Crystal	Functional	Remark	Result
one H2S molecule on free-standing graphene with a six-atom hole (one ring) whose 6 rim atoms are replaced by O	HSE06-D3(BJ) on r²SCAN+rVV10 geometries	r2SCAN+rVV10 missed its lab check on the few such cases measured; partly strain, at r2SCAN+rVV10's lattice constant	saddle-point energy for passage through the sheet, referenced to the gas phase 0.94 eV; permeation barrier height E(TS) − E(physisorbed) 1.21 eV
one HCl molecule on free-standing monolayer h-BN with a triangular nine-atom hole (six B and three N) whose 9 rim atoms each carry one H	r²SCAN+rVV10	r2SCAN+rVV10 missed its lab check on the few such cases measured; Cl comes free of the sheet; one such state, which may not be the lowest	energy relative to the free gas (dissociated) -0.55 eV